DFT results

Task: estimate the harmonic transition-state theory on r2SCAN+rVV10//rev-vdW-DF2 result for the CH3N* → CH3* + N* step on a η2-CuAl(001) slab with Al/Cu termination, Miller indices referred to axes b < c < a (remark: the same calculation in rev-vdW-DF2 missed its lab check on barriers).
Answer: log₁₀ of the forward rate constant kf (s⁻¹) at 200 °C -4.7, log₁₀ of the forward rate constant kf (s⁻¹) at 300 °C -1.4, log₁₀ of the forward rate constant kf (s⁻¹) at 400 °C 1.0 and log10 of the site-normalized backward rate constant in s⁻¹ at unit coverages, 300 °C -6.1

Q: What does harmonic transition-state theory on optB88-vdW//rev-vdW-DF2 give for the reaction Ru(EtCp)(dmpd)* → Ru(CH3C(CH2)CHC(CH2)CH2)(EtCp)* + H* on Ru(10-15) precovered with 5.9 O per nm² (1.69 nm² cell, dmpd: 2,4-dimethylpentadienyl) (remark: the same calculation in rev-vdW-DF2 missed its lab check on clean surfaces' barriers; the layer rearranges into a higher form than its reference, and a lower one may exist; the search may have missed a lower arrangement of the layer; may be too fast, as any rise to the separated fragments isn't counted)?
A: The log₁₀ of the forward rate constant kf (s⁻¹) at 200 °C is 2.9, the log₁₀ of the forward rate constant kf (s⁻¹) at 300 °C is 4.6 and the log₁₀ of the forward rate constant kf (s⁻¹) at 400 °C is 5.8.

Q: What does harmonic transition-state theory on RPBE//rev-vdW-DF2 give for *CH3CH → *CH3C + *H over Ir(100)?
A: The log₁₀ of the forward rate constant kf (s⁻¹) at 200 °C is 12.0, the log₁₀ of the forward rate constant kf (s⁻¹) at 300 °C is 12.2, the log₁₀ of the forward rate constant kf (s⁻¹) at 400 °C is 12.4 and the log10 of the site-normalized backward rate constant in s⁻¹ at unit coverages, 300 °C is 4.2.

Task: estimate the harmonic transition-state theory on optB88-vdW//rev-vdW-DF2 result for *Rh(CH2CHCHCH2) → *Rh(CH2CHCHCH) + *H over Rh(100) (remark: the same calculation in rev-vdW-DF2 missed its lab check on barriers).
Answer: log₁₀ of the forward rate constant kf (s⁻¹) at 200 °C 8.5, log₁₀ of the forward rate constant kf (s⁻¹) at 300 °C 9.3, log₁₀ of the forward rate constant kf (s⁻¹) at 400 °C 9.8 and log10 of the site-normalized backward rate constant in s⁻¹ at unit coverages, 300 °C 8.1

Q: What does harmonic transition-state theory on r2SCAN+rVV10//rev-vdW-DF2 give for the surface reaction CH3OH_ads → CH3O_ads + H_ads on Mo(321) with 3.0 × 10¹⁴ cm⁻² of preadsorbed (CH3)3CN (A = 1.67 nm²) (remark: the same calculation in rev-vdW-DF2 missed its lab check on clean surfaces' barriers; the layer has a lower arrangement that the search missed; the search may have missed a lower arrangement of the layer)?
A: The log₁₀ of the forward rate constant kf (s⁻¹) at 200 °C is 11.4, the log₁₀ of the forward rate constant kf (s⁻¹) at 300 °C is 11.7, the log₁₀ of the forward rate constant kf (s⁻¹) at 400 °C is 12.0 and the log10 of the site-normalized backward rate constant in s⁻¹ at unit coverages, 300 °C is -6.1.

Q: What does harmonic transition-state theory on r2SCAN+rVV10//rev-vdW-DF2 give for the reaction Al(C2H5)Cl2* → AlCl2* + C2H5* on Al/Ru-terminated RuAl(110) (remark: the same calculation in rev-vdW-DF2 missed its lab check on barriers; the slab's lower magnetic state isn't used)?
A: The log₁₀ of the forward rate constant kf (s⁻¹) at 200 °C is 8.4, the log₁₀ of the forward rate constant kf (s⁻¹) at 300 °C is 9.2, the log₁₀ of the forward rate constant kf (s⁻¹) at 400 °C is 9.7, the log10 of the site-normalized backward rate constant in s⁻¹ at unit coverages, 300 °C is 8.5 and the log₁₀ of the surface reaction probability per collision from the gas phase at 300 °C is 0.0.

Q: What does harmonic transition-state theory on RPBE//rev-vdW-DF2 give for the reaction Al(C2H5)3Cl* + ZrCl3* → Al(C2H5)2Cl* + Zr(C2H5)Cl3* on Al-terminated D023-ZrAl3(110) (remark: the saddle is only one stage's, and another may be higher; DFT didn't follow the whole path)?
A: The log10 of the site-normalized forward rate constant in s⁻¹ at unit coverages, 200 °C is 5.2, the log10 of the site-normalized forward rate constant in s⁻¹ at unit coverages, 300 °C is 6.3, the log10 of the site-normalized forward rate constant in s⁻¹ at unit coverages, 400 °C is 7.1 and the log10 of the site-normalized backward rate constant in s⁻¹ at unit coverages, 300 °C is 3.1.

Task: estimate the harmonic transition-state theory on rev-vdW-DF2 result for the reaction CH3* → CH2* + H* on Al-terminated NiAl(100) (remark: this method missed its lab check on barriers).
Answer: log₁₀ of the forward rate constant kf (s⁻¹) at 200 °C -0.3, log₁₀ of the forward rate constant kf (s⁻¹) at 300 °C 1.8, log₁₀ of the forward rate constant kf (s⁻¹) at 400 °C 3.3 and log10 of the site-normalized backward rate constant in s⁻¹ at unit coverages, 300 °C 0.3

Task: estimate the harmonic transition-state theory on r2SCAN+rVV10//rev-vdW-DF2 result for the reaction SiH3Cl* → SiH3* + Cl* on Si-terminated tetragonal MoSi2(112) precovered with 1.8 C6H6 per nm² (A = 1.65 nm²) (remark: the same calculation in rev-vdW-DF2 missed its lab check on clean surfaces' barriers).
Answer: log₁₀ of the forward rate constant kf (s⁻¹) at 200 °C 3.5, log₁₀ of the forward rate constant kf (s⁻¹) at 300 °C 4.8, log₁₀ of the forward rate constant kf (s⁻¹) at 400 °C 5.8 and log10 of the reactive uptake coefficient at 300 °C, excluding site blocking by the layer -6.6

Q: What does harmonic transition-state theory on r2SCAN+rVV10//rev-vdW-DF2 give for the cleavage of CH3CH(CH3)N* into CH3C(CH3)N* and H* on the Al/Cu-terminated (101) surface of θ-phase CuAl2 (remark: the same calculation in rev-vdW-DF2 missed its lab check on barriers)?
A: The log₁₀ of the forward rate constant kf (s⁻¹) at 200 °C is -0.2, the log₁₀ of the forward rate constant kf (s⁻¹) at 300 °C is 2.1, the log₁₀ of the forward rate constant kf (s⁻¹) at 400 °C is 3.7 and the log10 of the site-normalized backward rate constant in s⁻¹ at unit coverages, 300 °C is 2.2.